First-principles data

C18H6Mg3O12 (space group R-3) by r2SCAN+rVV10 shifted to the HSE06 gap -> onset of direct absorption at 1 per μm 4.40 eV, calculated onset above band gap 0.07 eV, onset of direct absorption at 10 per μm 4.52 eV, direct absorption at 589 nm 0.00 per μm, efficiency of an ideal solar cell 0.5 μm thick by direct absorption 0.0 %
triclinic C13H10Ag3As2NO5 (space group P-1) by r2SCAN+rVV10 shifted to the HSE06 gap -> onset of direct absorption at 1 per μm 3.88 eV, calculated onset above band gap 0.34 eV, onset of direct absorption at 10 per μm 4.78 eV, direct absorption at 589 nm 0.00 per μm, efficiency of an ideal solar cell 0.5 μm thick by direct absorption 0.2 %
BaSr4U3O14 (space group Cmce) by r2SCAN shifted to the HSE06 gap + spin-orbit coupling -> onset of direct absorption at 1 per μm 3.88 eV, calculated onset above band gap 0.26 eV, onset of direct absorption at 10 per μm 4.97 eV, direct absorption at 589 nm 0.00 per μm, efficiency of an ideal solar cell 0.5 μm thick by direct absorption 0.2 %
rhombohedral KO8P2U (space group R-3) by r2SCAN+U shifted to the HSE06 gap -> onset of direct absorption at 1 per μm 4.29 eV, calculated onset above band gap 0.27 eV, onset of direct absorption at 10 per μm 4.43 eV, direct absorption at 589 nm 0.00 per μm, efficiency of an ideal solar cell 0.5 μm thick by direct absorption 0.0 %
C8H18Cl2Cu2S2 (space group P21/c) by r2SCAN+rVV10 shifted to the HSE06 gap -> onset of direct absorption at 1 per μm 4.80 eV, calculated onset above band gap 0.07 eV, onset of direct absorption at 10 per μm 5.15 eV, direct absorption at 589 nm 0.00 per μm, efficiency of an ideal solar cell 0.5 μm thick by direct absorption 0.0 %
beta-lithium vanadyl arsenate by r2SCAN+U shifted to the HSE06 gap -> onset of direct absorption at 1 per μm 3.70 eV, calculated onset above band gap 0.23 eV, onset of direct absorption at 10 per μm 5.50 eV, direct absorption at 589 nm 0.00 per μm, efficiency of an ideal solar cell 0.5 μm thick by direct absorption 0.5 %
monoclinic Lu2Ti2O7 (lutetium dititanate) (space group C2/m) by r2SCAN shifted to the HSE06 gap -> onset of direct absorption at 1 per μm 5.60 eV, calculated onset above band gap 0.04 eV, onset of direct absorption at 10 per μm 5.70 eV, direct absorption at 589 nm 0.00 per μm, efficiency of an ideal solar cell 0.5 μm thick by direct absorption 0.0 %
C12H9ClN4O3 (space group Cc) by r2SCAN+rVV10 shifted to the HSE06 gap -> onset of direct absorption at 1 per μm 2.87 eV, calculated onset above band gap 0.00 eV, onset of direct absorption at 10 per μm 2.87 eV, direct absorption at 589 nm 0.00 per μm, efficiency of an ideal solar cell 0.5 μm thick by direct absorption 5.6 %
triclinic Mg3(PO4)2 (magnesium orthophosphate) (space group P-1) by r2SCAN shifted to the HSE06 gap -> onset of direct absorption at 1 per μm 7.73 eV, calculated onset above band gap 0.67 eV, onset of direct absorption at 10 per μm 8.73 eV, direct absorption at 589 nm 0.00 per μm, efficiency of an ideal solar cell 0.5 μm thick by direct absorption 0.0 %
trigonal Ba2BrClH2O2 (space group P3m1) by r2SCAN shifted to the HSE06 gap -> onset of direct absorption at 1 per μm 5.92 eV, calculated onset above band gap 0.04 eV, onset of direct absorption at 10 per μm 6.67 eV, direct absorption at 589 nm 0.00 per μm, efficiency of an ideal solar cell 0.5 μm thick by direct absorption 0.0 %
monoclinic Li4Mn3NiO16P4 (space group Pm) by r2SCAN+U shifted to the HSE06 gap -> onset of direct absorption at 1 per μm 4.35 eV, calculated onset above band gap 0.17 eV, onset of direct absorption at 10 per μm 7.62 eV, direct absorption at 589 nm 0.00 per μm, efficiency of an ideal solar cell 0.5 μm thick by direct absorption 0.0 %
triclinic C18H24Cl2N4O2 (space group P-1) by r2SCAN+rVV10 shifted to the HSE06 gap -> onset of direct absorption at 1 per μm 4.73 eV, calculated onset above band gap 0.12 eV, onset of direct absorption at 10 per μm 4.86 eV, direct absorption at 589 nm 0.00 per μm, efficiency of an ideal solar cell 0.5 μm thick by direct absorption 0.0 %
rhombohedral Cl6SrU (space group R-3) by r2SCAN+U shifted to the HSE06 gap -> onset of direct absorption at 1 per μm 4.70 eV, calculated onset above band gap 1.40 eV, onset of direct absorption at 10 per μm 4.80 eV, direct absorption at 589 nm 0.00 per μm, efficiency of an ideal solar cell 0.5 μm thick by direct absorption 0.2 %
C5H6O3 (space group P212121) by r2SCAN+rVV10 shifted to the HSE06 gap -> onset of direct absorption at 1 per μm 6.37 eV, calculated onset above band gap 0.11 eV, onset of direct absorption at 10 per μm 7.51 eV, direct absorption at 589 nm 0.00 per μm, efficiency of an ideal solar cell 0.5 μm thick by direct absorption 0.0 %
rhombohedral F6NiRe (space group R-3) by r2SCAN+U shifted to the HSE06 gap -> onset of direct absorption at 1 per μm 4.49 eV, calculated onset above band gap 0.49 eV, onset of direct absorption at 10 per μm 4.60 eV, direct absorption at 589 nm 0.00 per μm, efficiency of an ideal solar cell 0.5 μm thick by direct absorption 0.0 %
triclinic C22H26CdN8O6 (space group P-1) by r2SCAN+rVV10 shifted to the HSE06 gap -> onset of direct absorption at 1 per μm 4.83 eV, calculated onset above band gap 0.38 eV, onset of direct absorption at 10 per μm 5.09 eV, direct absorption at 589 nm 0.00 per μm, efficiency of an ideal solar cell 0.5 μm thick by direct absorption 0.0 %
rhombohedral Br8K3SnTl3 (space group R-3m) by r2SCAN+rVV10 shifted to the HSE06 gap -> onset of direct absorption at 1 per μm 3.74 eV, calculated onset above band gap 0.07 eV, onset of direct absorption at 10 per μm 4.34 eV, direct absorption at 589 nm 0.00 per μm, efficiency of an ideal solar cell 0.5 μm thick by direct absorption 0.4 %
trigonal AlErO6Te (space group P-31c) by r2SCAN shifted to the HSE06 gap (remark: 4f levels left out) -> onset of direct absorption at 1 per μm 5.87 eV, calculated onset above band gap 0.30 eV, onset of direct absorption at 10 per μm 6.18 eV, direct absorption at 589 nm 0.00 per μm, efficiency of an ideal solar cell 0.5 μm thick by direct absorption 0.0 %
triclinic CoF6Li2Na (space group P1) by r2SCAN+U shifted to the HSE06 gap -> onset of direct absorption at 1 per μm 4.35 eV, calculated onset above band gap 0.04 eV, onset of direct absorption at 10 per μm 5.24 eV, direct absorption at 589 nm 0.00 per μm, efficiency of an ideal solar cell 0.5 μm thick by direct absorption 0.0 %
monazite-type bismuth orthoarsenate by r2SCAN shifted to the HSE06 gap + spin-orbit coupling -> onset of direct absorption at 1 per μm 4.44 eV, calculated onset above band gap 0.11 eV, onset of direct absorption at 10 per μm 4.60 eV, direct absorption at 589 nm 0.00 per μm, efficiency of an ideal solar cell 0.5 μm thick by direct absorption 0.0 %
tetragonal Au2F8Hg (space group P4/mcc) by r2SCAN shifted to the HSE06 gap -> onset of direct absorption at 1 per μm 4.30 eV, calculated onset above band gap 0.66 eV, onset of direct absorption at 10 per μm 4.80 eV, direct absorption at 589 nm 0.00 per μm, efficiency of an ideal solar cell 0.5 μm thick by direct absorption 0.0 %
rhombohedral CsGa2H8K (space group R-3) by r2SCAN shifted to the HSE06 gap -> onset of direct absorption at 1 per μm 6.21 eV, calculated onset above band gap 0.22 eV, onset of direct absorption at 10 per μm 6.38 eV, direct absorption at 589 nm 0.00 per μm, efficiency of an ideal solar cell 0.5 μm thick by direct absorption 0.0 %
monoclinic Br4CoLi2 (space group P2/m) by r2SCAN+U shifted to the HSE06 gap -> onset of direct absorption at 1 per μm 4.20 eV, calculated onset above band gap 0.46 eV, onset of direct absorption at 10 per μm 4.80 eV, direct absorption at 589 nm 0.00 per μm, efficiency of an ideal solar cell 0.5 μm thick by direct absorption 0.0 %
tetragonal Cs2PdBr4 (cesium tetrabromopalladate) (space group P4/mmm) by r2SCAN+rVV10 shifted to the HSE06 gap -> onset of direct absorption at 1 per μm 3.56 eV, calculated onset above band gap 0.74 eV, onset of direct absorption at 10 per μm 3.99 eV, direct absorption at 589 nm 0.00 per μm, efficiency of an ideal solar cell 0.5 μm thick by direct absorption 1.2 %
orthorhombic FeGaO5Sr2 (space group Cmc21) by r2SCAN+U shifted to the HSE06 gap -> onset of direct absorption at 1 per μm 3.72 eV, calculated onset above band gap 0.10 eV, onset of direct absorption at 10 per μm 3.97 eV, direct absorption at 589 nm 0.00 per μm, efficiency of an ideal solar cell 0.5 μm thick by direct absorption 0.6 %
trigonal AlCs2H6Li (space group P-3m1) by r2SCAN shifted to the HSE06 gap -> onset of direct absorption at 1 per μm 4.73 eV, calculated onset above band gap 0.99 eV, onset of direct absorption at 10 per μm 5.14 eV, direct absorption at 589 nm 0.00 per μm, efficiency of an ideal solar cell 0.5 μm thick by direct absorption 0.0 %
Rb3Na3MnBr8 (space group R-3m) by r2SCAN+U+rVV10 shifted to the HSE06 gap -> onset of direct absorption at 1 per μm 5.23 eV, calculated onset above band gap 0.68 eV, onset of direct absorption at 10 per μm 5.88 eV, direct absorption at 589 nm 0.00 per μm, efficiency of an ideal solar cell 0.5 μm thick by direct absorption 0.0 %
orthorhombic RbGeI3 (rubidium germanium triiodide) (space group Pnma) by r2SCAN+rVV10 shifted to the HSE06 gap -> onset of direct absorption at 1 per μm 2.88 eV, calculated onset above band gap 0.14 eV, onset of direct absorption at 10 per μm 3.39 eV, direct absorption at 589 nm 0.00 per μm, efficiency of an ideal solar cell 0.5 μm thick by direct absorption 5.6 %
rhombohedral HgI2Mg (space group R-3m) by r2SCAN+rVV10 shifted to the HSE06 gap -> onset of direct absorption at 1 per μm 3.46 eV, calculated onset above band gap 0.35 eV, onset of direct absorption at 10 per μm 3.53 eV, direct absorption at 589 nm 0.00 per μm, efficiency of an ideal solar cell 0.5 μm thick by direct absorption 1.3 %
monoclinic AgLaO12P4 (space group P21/c) by r2SCAN shifted to the HSE06 gap -> onset of direct absorption at 1 per μm 6.28 eV, calculated onset above band gap 0.51 eV, onset of direct absorption at 10 per μm 7.72 eV, direct absorption at 589 nm 0.00 per μm, efficiency of an ideal solar cell 0.5 μm thick by direct absorption 0.0 %
B4CO4 (space group I-4) by r2SCAN shifted to the HSE06 gap -> onset of direct absorption at 1 per μm 7.37 eV, calculated onset above band gap 0.34 eV, onset of direct absorption at 10 per μm 8.49 eV, direct absorption at 589 nm 0.00 per μm, efficiency of an ideal solar cell 0.5 μm thick by direct absorption 0.0 %
tetragonal NH4BC4N4 (space group I41/a) by r2SCAN+rVV10 shifted to the HSE06 gap -> onset of direct absorption at 1 per μm 7.81 eV, calculated onset above band gap 0.07 eV, onset of direct absorption at 10 per μm 7.92 eV, direct absorption at 589 nm 0.00 per μm, efficiency of an ideal solar cell 0.5 μm thick by direct absorption 0.0 %